We ran ωB97M-V/C-PCM//B3LYP-D4 on Ge-Ge bond breaking by HF in aqueous germanium etching (cluster model Ge(GeH₃)(OH)F-GeH₃) (3 further explicit waters, etchant at 1 mol/L, associative path) (remark: this method missed its lab check) and found that its Gibbs energy change ΔG for forming the prereaction complex from the separated reactants at 25 °C is 26.1 kJ mol⁻¹, its Gibbs energy change from the separated reactants to the first intermediate (adduct) at 25 °C is 36.2 kJ mol⁻¹, its ΔG(TS2, Ge–Ge cleavage) vs. separated reactants at 25 °C is 150.1 kJ mol⁻¹, its Gibbs free energy of the second intermediate (bond cleaved, new group on the central atom) relative to the separated reactants at 25 °C is 140.5 kJ mol⁻¹ and its Gibbs free energy change from the separated reactants to the product complex at 25 °C is 10.5 kJ mol⁻¹.

When the aqueous reaction of H₂O₂ with GeH₂(GeH₃)-GeH₃ (a model cluster for germanium) that oxidizes the Ge–Ge bond (2 further explicit waters, etchant at 1 mol/L, one-step oxidation) is calculated with PBE0-D3(BJ)/SMD//B3LYP-D4 (remark: this method missed its lab check), the Gibbs energy change ΔG for forming the prereaction complex from the separated reactants at 25 °C is 25.2 kJ mol⁻¹, the Gibbs energy of the transition state relative to the separated reactants (2 Ge-O bonds form, Ge-Ge breaks and O-O breaks, 25 °C) is 160.0 kJ mol⁻¹ and the Gibbs free energy change from the separated reactants to the product complex at 25 °C is -317.1 kJ mol⁻¹.

When the reaction in which aqueous H₂O₂ retains its O–O bond while splitting the Ti–N bond of a TiF₃-NH₂ cluster mimicking an oxidized titanium nitride surface (3 further explicit waters, etchant at 1 mol/L, a path on which the metal first binds the new group) is calculated with ωB97M-V/C-PCM//B3LYP-D4 (remark: this method missed its lab check; includes the metal's uptake of water; the metal may hold too few waters), the Gibbs energy change ΔG for forming the prereaction complex from the separated reactants at 25 °C is -109.1 kJ mol⁻¹, the G(first intermediate) − G(separated reactants) at 25 °C (intermediate with the bond intact and a new non-water group on the metal) is -100.0 kJ mol⁻¹, the Gibbs free energy of TS2 (3 H transfers) relative to the separated reactants at 25 °C is -72.9 kJ mol⁻¹, the Gibbs free energy change at 25 °C from the separated reactants to the second intermediate, with the bond intact and a new non-water ligand on the metal center is -120.1 kJ mol⁻¹, the Gibbs free energy of TS3 (Ti-N bond cleavage and H transfer) relative to the separated reactants at 25 °C is -80.4 kJ mol⁻¹ and the Gibbs free energy change from the separated reactants to the product complex at 25 °C is -142.7 kJ mol⁻¹.

When the NH₃-aided B-O hydrolysis step in the aqueous etching of borosilicate glass (cluster model B(OH)F-OSi(OH)₃) (3 further explicit waters, etchant at 1 mol/L, associative path) is calculated with LC-ωPBE-D3(BJ)/SMD//B3LYP-D4 (remark: this method missed its lab check), the Gibbs energy change ΔG for forming the prereaction complex from the separated reactants at 25 °C is 18.4 kJ mol⁻¹, the G_rel of the 1st TS (forming B–O bond, 25 °C, zero at separated reactants) is 23.5 kJ mol⁻¹, the Gibbs energy change from the separated reactants to the first intermediate (adduct) at 25 °C is -0.4 kJ mol⁻¹, the Gibbs energy ΔG of the 2nd intermediate (addition complex) relative to the infinitely separated reactants at 25 °C is -35.2 kJ mol⁻¹, the ΔG(TS3, B–O cleavage) vs. separated reactants at 25 °C is 23.9 kJ mol⁻¹ and the Gibbs free energy change from the separated reactants to the product complex at 25 °C is -2.5 kJ mol⁻¹.

When Sn–O bond cleavage in Sn(OH)-OSnOH (a cluster model of SnO) by HF in aqueous solution (3 further explicit waters, etchant at 1 mol/L, a path on which the metal first binds the new group) is calculated with PBE0-D3(BJ)/SMD//B3LYP-D4 (remark: this method missed its lab check; includes the metal's uptake of water; the metal may hold too few waters; forms with a further bridge, which can be much lower, were left out), the Gibbs energy change ΔG for forming the prereaction complex from the separated reactants at 25 °C is -88.2 kJ mol⁻¹, the G_rel of the 1st TS (forming Sn–F bond, 25 °C, zero at separated reactants) is -73.3 kJ mol⁻¹, the Gibbs free energy change from the separated reactants to the bond-intact intermediate bearing a new non-water ligand on the metal center at 25 °C is -109.3 kJ mol⁻¹ and the Gibbs free energy change from the separated reactants to the product complex at 25 °C is -83.2 kJ mol⁻¹.

When the aqueous cleavage of the Si-Ge bond of Si(OH)-Ge at a corner of a ten-atom cage cut from silicon and capped with H, as on a (111) face, with Si elsewhere (a cluster model of SiGe) by water (3 further explicit waters, in pure water, direct path with no adduct) is calculated with ωB97M-V/SMD//B3LYP-D4 (remark: this method missed its lab check), the Gibbs energy change ΔG for forming the prereaction complex from the separated reactants at 25 °C is 13.6 kJ mol⁻¹, the ΔG of the intermediate vs. separated reactants (bond broken, new group bound to the center, 25 °C) is 72.3 kJ mol⁻¹, the G(TS2) − G(separated reactants) for H transfer at 25 °C is 75.1 kJ mol⁻¹ and the Gibbs free energy change from the separated reactants to the product complex at 25 °C is -42.7 kJ mol⁻¹.

We ran ωB97M-V/C-PCM//B3LYP-D4 on Si–O bond cleavage in Si(OH)₂F-OH by F⁻ in aqueous solution (3 further explicit waters, etchant at 1 mol/L, associative path) (remark: this method missed its lab check) and found that its Gibbs energy change ΔG for forming the prereaction complex from the separated reactants at 25 °C is -5.0 kJ mol⁻¹, its G_rel of the intermediate (adduct, 25 °C, separated reactants as reference) is -2.2 kJ mol⁻¹ and its Gibbs free energy change from the separated reactants to the product complex at 25 °C is 12.2 kJ mol⁻¹.

We ran PBE0-D3(BJ)/SMD//B3LYP-D4 on the reaction of the F⁻ anion with SiF₃–NHBH₂ (model compound for SiBN) that cleaves the Si–N linkage in water (3 further explicit waters, etchant at 1 mol/L, associative path) (remark: this method missed its lab check) and found that its Gibbs energy change ΔG for forming the prereaction complex from the separated reactants at 25 °C is 21.7 kJ mol⁻¹, its Gibbs energy change from the separated reactants to the first intermediate (adduct) at 25 °C is -22.7 kJ mol⁻¹, its ΔG_TS2 relative to the free reactants (Si-O bond forming, T = 25 °C) is -1.3 kJ mol⁻¹, its Gibbs energy ΔG of the 2nd intermediate (addition complex) relative to the infinitely separated reactants at 25 °C is -6.6 kJ mol⁻¹, its relative Gibbs energy of transition state 3 (Si-N cleavage and 3 H transfers, separated reactants = 0, 25 °C) is 47.7 kJ mol⁻¹ and its Gibbs free energy change from the separated reactants to the product complex at 25 °C is -67.2 kJ mol⁻¹.